{"formula": "Al₂O₃ on (0001) Al₀.₂₅Ga₀.₇₅N", "case": "interstitial H (charge -1; 0.3 Å into the amorphous Al2O3 from the interface at the Ga face (0001) of Al0.25Ga0.75N; nearest its centre are H at 0.0 Å, Ga at 1.7 Å and Al at 1.7 Å) in a stack", "xc": "PBEsol on HSE06 geometries", "remark": "atoms' shifts narrowly missed their lab check; one small model of the interface; the glass has partly ordered", "initial-state O 1s binding-energy shift caused by the defect (one atom 3.5 Å from the defect's centre, the lower in value of 2 sorts there) [eV]": -0.66, "initial-state O 1s binding-energy shift caused by the defect (one atom 3.5 Å from the defect's centre, the higher in value of 2 sorts there) [eV]": -0.55, "initial-state Ga 2p binding-energy shift caused by the defect (one atom 3.6 Å from the defect's centre) [eV]": -0.40}